First-principles data

| crystal | symmetry | functional | remark | ΔHf [eV/atom] | lab value |
|---|---|---|---|---|---|
| Ti2PtS4Se2 | C2/m | r2SCAN+D3(BJ) | - | -1.1 | - |
| tetragonal ordered CdS0.5Se0.5 | I41/amd, #141 | PBEsol | - | -0.5 | - |
| Sr2YFeO6 | Fm-3m | RPA@r2SCAN | not the ground state | -2.7 | - |
| rhombohedral InKCs2Cl6 | R-3, #148 | HSE06 | - | -1.8 | - |
| orthorhombic InH3 | Immm, #71 | HSE06+D3(BJ) | doubtful: it includes the strain energy of another functional's geometry | 0.4 | - |
| hexagonal WZrN2 | P-6m2, #187 | PET-OMAD-S (machine-learned potential) | - | -0.9 | - |
| orthorhombic AuPtCa2 | Amm2, #38 | optB86b-vdW | doubtful: it includes the strain energy of another functional's geometry | -0.9 | - |
| tetragonal P2O2Se | I4/mmm, #139 | SevenNet-0 (machine-learned potential) | - | -0.1 | - |
| triclinic Pb2ZnBeSbPAs2 | P1, #1 | optPBE-vdW | - | 0.0 | - |
| TiTaGe | P4/nmm | PET-OMAD-S (machine-learned potential) | - | -0.5 | - |
| TaWIr6 | P4/mmm | WC | doubtful: it includes the strain energy of another functional's geometry | -0.5 | - |
| rhombohedral Mg4S5O3 | R3, #146 | BLYP | - | -1.3 | - |
| rhombohedral Sb4Al4NAs7 | R3m, #160 | HSE06 | - | 0.0 | - |
| orthorhombic MoTaCN | Imm2, #44 | rMS-RPBEl | - | -0.5 | - |
| WIr2In | P4/mmm | HSE06 | - | -0.3 | - |
| Be2HgZnS4 | P3m1 | PBEsol | - | -0.7 | - |
| monoclinic ordered MoS1.5Se0.5 | Pm, #6 | r2SCAN | doubtful: it includes the strain energy of another functional's geometry | -0.8 | - |
| orthorhombic Ga2BaS2Se2 | Cccm, #66 | PET-OMAD-S (machine-learned potential) | - | -1.1 | - |
| orthorhombic Sc2Si | Cmcm, #63 | r2SCAN+SOC | - | -0.6 | - |
| trigonal Sn2ZrS5Se | P3m1, #156 | rVV10 | - | -0.8 | - |
| orthorhombic Ir5Fe | Cmmm, #65 | PET-OMat-S (machine-learned potential) | - | 0.0 | - |
| orthorhombic SnGeSi | Imm2, #44 | AM05 | doubtful: it includes the strain energy of another functional's geometry | 0.1 | - |
| tetragonal ZnRbP | P4/nmm, #129 | PET-OMat-S (machine-learned potential) | - | -0.4 | - |
| orthorhombic AgCNSe | Pnnm, #58 | PET-OMat-S (machine-learned potential) | - | 0.2 | - |
| La2S3 | C2/m | r2SCAN | - | -2.4 | La2S3 (phase not stated): formation enthalpy -1284 kJ/mol (298 K) |
| HfZr4 | I4/m | r2SCAN+SOC | - | 0.1 | - |
| trigonal Ga3BN3As | P3m1, #156 | r2SCAN+SOC | - | -0.5 | - |
| tetragonal SnPtSr | P4/nmm, #129 | r2SCAN | - | -0.8 | - |
| AgIn5 | P4/mmm | HSE06 | - | 0.0 | - |
| SrAgPdGe2 | I-4m2 | BLYP | - | -0.5 | - |
| trigonal ZnScRbCl6 | P312, #149 | PBEsol | - | -1.8 | - |
| HgGaAlS3Se | P1 | r2SCAN | - | -0.8 | - |